According to LAK on r²SCAN geometries, an In atom (bonded to 5 O at 2.08 to 2.29 Å) in amorphous In-Ga-Zn-O (In:Ga:Zn = 2:1:1) (defect-free, quenched sample 3) (remark: such values missed their lab check, which had only other elements; a learned potential made the glass) has a ¹¹⁵In C_Q of -225 MHz. At the LAK on r²SCAN geometries level, an In atom (bonded to 6 O at 2.15 to 2.33 Å) in melt-quenched amorphous InGaZnO4 (quench rate 270 K/ps) (defect-free, quenched sample 1) (remark: such values missed their lab check, which had only other elements; a learned potential made the glass; the sign means little, as η is near 1) shows a ¹¹⁵In C_Q of 148 MHz. At the r²SCAN with semicore states level, an In atom (bonded to 6 O at 2.14 to 2.23 Å) in a-InGaO (In:Ga = 1:1) (defect-free, quenched sample 3) (remark: such values missed their lab check, which had only other elements; a learned potential made the glass; the sign means little, as η is near 1) shows a ¹¹⁵In C_Q of 115 MHz. At the LAK on r²SCAN geometries level, an In atom (bonded to 5 O; 3.75 Å from the defect) at interstitial H (charge -1; as a hydroxyl; nearest metals Zn at 2.4 Å, Zn at 2.4 Å, Zn at 2.6 Å, In at 2.6 Å and In at 2.7 Å) in amorphous In-Ga-Zn-O (In:Ga:Zn = 3:1:2) (remark: such values missed their lab check, which had only other elements; a learned potential made the glass; it may ionize in a larger cell; metals trap two of the electrons, and in HSE06 such forms are almost never as stable as charge +1) shows a ¹¹⁵In C_Q of -313 MHz. According to DFT-r2SCAN, an In atom (bonded to 6 O at 2.13 to 2.28 Å) in amorphous In-Ga-Zn oxide (In:Ga:Zn = 4:2:3) (defect-free, quenched sample 1) (remark: such values missed their lab check, which had only other elements; a learned potential made the glass) has a ¹¹⁵In C_Q of -121 MHz and an EFG asymmetry parameter η of 0.82. According to LAK on r²SCAN geometries, an In atom (bonded to 5 O; to 6 O without the defect; 2.45 Å from the defect) at an O vacancy (charge +2; the missing O was bonded to 3 In and 1 Zn; nearest metals In at 2.4 Å, In at 2.5 Å, Zn at 2.7 Å, In at 2.9 Å and Zn at 3.1 Å) in amorphous In-Ga-Zn-O (In:Ga:Zn = 5:1:6) (remark: such values missed their lab check, which had only other elements; a learned potential made the glass) has a ¹¹⁵In C_Q of 266 MHz. At the DFT-r2SCAN level, an In atom (bonded to 5 O at 2.05 to 2.21 Å) in amorphous In-Zn oxide (In:Zn = 1:2) (defect-free, quenched sample 1) (remark: such values missed their lab check, which had only other elements; a learned potential made the glass) shows a ¹¹⁵In C_Q of -194 MHz and an EFG asymmetry parameter η of 0.37. According to LAK on r²SCAN geometries, an In atom (bonded to 6 O at 2.11 to 2.34 Å) in a-InZnO (In:Zn = 1:1) (defect-free, quenched sample 4) (remark: such values missed their lab check, which had only other elements; a learned potential made the glass) has a ¹¹⁵In C_Q of -111 MHz. At the DFT-r2SCAN level, an In atom (bonded to 4 O; to 6 O without the defect; 2.49 Å from the defect) at interstitial H (charge -1; as a hydroxyl; nearest metals In at 2.4 Å, In at 2.5 Å, In at 2.6 Å, In at 2.7 Å and In at 2.9 Å) in amorphous In-Ga-Zn oxide (In:Ga:Zn = 10:1:1) (remark: such values missed their lab check, which had only other elements; a learned potential made the glass; the structure isn't a minimum in HSE06; it may ionize in a larger cell; metals trap two of the electrons, and in HSE06 such forms are almost never as stable as charge +1; includes a lasting rearrangement of the glass) shows a ¹¹⁵In C_Q of 117 MHz and an EFG asymmetry parameter η of 0.85. According to DFT-r2SCAN, an In atom (neighbours O at 2.11, 2.21, 2.22, 2.23, 2.45 and 2.51 Å; H at 1.92 Å; nearest metal In at 3.33 Å; 1.92 Å from the defect) at an O vacancy holding one H (charge -1; as H on metal; the missing O was bonded to 3 In; nearest metals In at 1.8 Å, In at 1.9 Å, In at 2.2 Å, In at 3.5 Å and In at 3.5 Å) in In2O3 in the amorphous state (remark: such values missed their lab check, which had only other elements; a learned potential made the glass; it may ionize in a larger cell; metals trap two of the electrons, and in HSE06 such forms are almost never as stable as charge +1) has a ¹¹⁵In C_Q of 211 MHz and an EFG asymmetry parameter η of 0.47. According to DFT-r2SCAN, an In atom (neighbours O at 2.06, 2.07, 2.17 and 2.29 Å; H at 1.77 Å; nearest metal Ga at 3.07 Å; 1.77 Å from the defect) at an O vacancy holding two H (charge 0; as two H on metals; the missing O was bonded to 3 In; nearest metals In at 2.1 Å, In at 2.1 Å, In at 2.1 Å, Ga at 3.2 Å and Zn at 3.7 Å) in amorphous In-Ga-Zn oxide (In:Ga:Zn = 1:2:1) (remark: such values missed their lab check, which had only other elements; a learned potential made the glass) has a ¹¹⁵In C_Q of -266 MHz and an EFG asymmetry parameter η of 0.74. At the HSE06 on r²SCAN geometries level, an In atom (with a share of the trapped electrons; neighbours O at 2.10, 2.17, 2.24 and 2.29 Å; nearest metal In at 2.92 Å; 1.67 Å from the defect) at an O vacancy holding one H (charge -1; as H on metal; the missing O was bonded to 3 In and 1 Ga; nearest metals In at 1.6 Å, In at 1.7 Å, In at 2.5 Å, In at 3.3 Å and In at 3.4 Å) in amorphous In-Ga-Zn-O (In:Ga:Zn = 4:1:1) (remark: such values missed their lab check, which had only other elements; a learned potential made the glass; it may ionize in a larger cell; metals trap two of the electrons, and in HSE06 such forms are almost never as stable as charge +1; the sign means little, as η is near 1) shows a ¹¹⁵In C_Q of 263 MHz and an EFG asymmetry parameter η of 0.98.